| formula | space group | case | functional | remark | ionization potential [eV] |
|---|---|---|---|---|---|
| Nb$_{3}$TeI$_{7}$ | P3m1, no. 156 | two-dimensional crystal, layer count 1 | TM | doubtful | 4.8 |
| Sr2ScO3F | P4/nmm | (100) surface, 10.1 Å film | r2SCAN+D3(BJ)-ATM | - | 4.2 |